Simulation summary

| crystal | symmetry | case | theory | ionization energy [eV] |
|---|---|---|---|---|
| silver magnesium aluminum selenide (AgMg2AlSe4) | I-42m | (110) facet, terminated by AgAlSe2 over Se, from the bulk band edges | r2SCAN+rVV10 | 6.27 |
| Sr4Ti5Si4O22 | C2/m | (001) surface, ending in 2 O over Sr2Si, from the bulk band edges | HSE06 | 7.01 |
| BaIn2P2 | P21/m | (100) surface, ending in In over P, from the bulk band edges | HSE06 | 4.65 |
| chalcopyrite MgGeSb2 | - | (001) facet, terminated by half a layer of Sb over MgGe, from the bulk band edges | HSE06 | 5.01 |
| lithium copper tungsten oxide (Li2CuW2O8) | P-1 | (12-2) facet, terminated by O (out of LiO4) over LiO4, CuW2, LiO3 (out of LiO4) and LiO4, from the bulk band edges | r2SCAN | 7.83 |
| lithium rhodium hydride (Li3RhH6) | Pnma | (001) facet, terminated by H over half a layer of Li and 2 H, from the bulk band edges | HSE06 | 5.97 |
| barium selenide (BaSe2) | C2/c | (111) facet, terminated by Se over Ba, Se and Se, from the bulk band edges | HSE06 | 5.05 |
| bismuth gold chloride (BiAuCl6) | P-1 | (101) facet, terminated by Cl (out of 4 Cl) over Cl, Cl, 3 Cl (out of 4 Cl) and Cl, from the bulk band edges | HSE06 | 8.89 |
| MgMnGa4Se8 | P-4 | (102) surface, ending in MnGa2Se3 over Se, from the bulk band edges | HSE06 | 6.69 |
| Cu2Ga2Te3Se | C2 | (110) surface, ending in Se over Ga, from the bulk band edges | HSE06 | 5.40 |
| barium gallium oxide (BaGa4O7) | P6_3/m | (0001) facet, terminated by Ga over 3 O, from the bulk band edges | r2SCAN | 7.09 |
| calcium molybdenum oxide (CaMoO4) | C2/m | (001) facet, terminated by O over Mo, from the bulk band edges | r2SCAN | 8.21 |
| Ga3Al2P3S3 | Pmm2 | (010) facet, terminated by S over Al, from the bulk band edges | r2SCAN | 6.69 |
| LaCuZr2N4 | Cmcm | (130) surface, ending in half a plane of Cu over LaN, from the bulk band edges | HSE06 | 3.66 |
| barium strontium manganese selenide (BaSrMnSe3) | Pnma | (101) facet, terminated by Sr over 2 Se and BaSe, from the bulk band edges | HSE06 | 3.89 |
| CaZn7O8 | P3m1 | (10-10) surface, ending in Zn2O over O, from the bulk band edges | r2SCAN | 6.54 |
| MoSi2O6 | C2/c | (100) surface, ending in 2 O over Si, from the bulk band edges | HSE06 | 6.32 |
| magnesium beryllium telluride (MgBeTe2) | I-42d | (101) facet, terminated by half a layer of Te over Mg, from the bulk band edges | r2SCAN+rVV10 | 6.21 |
| pseudowollastonite-type SrGeO3 | C2/c | (11-1) surface, ending in O over GeO, O and 2 Sr, from the bulk band edges | r2SCAN | 7.16 |
| magnesium zinc oxide (Mg3ZnO4) | Cmmm | (010) facet, terminated by MgZnO2 over Mg2O2, from the bulk band edges | r2SCAN | 5.49 |
| Rb3BAs2 | C2/c | (001) facet, terminated by Rb over As, from the bulk band edges | HSE06 | 2.55 |
| bismuth tin oxide (Bi12SnO20) | I23 | (310) facet, terminated by Bi (out of Bi2O4) over half a layer of O, O, 2 O, half a layer of O, BiO4 (out of Bi2O4) and Bi2O, from the bulk band edges | r2SCAN | 5.34 |
| NaSrBO3 | P2_1/c | (010) facet, terminated by Na over O, from the bulk band edges | r2SCAN | 4.33 |
| Sc2(HPO3)3 | P6_3/m | (10-11) facet, terminated by H over O and ScPO2, from the bulk band edges | r2SCAN | 7.73 |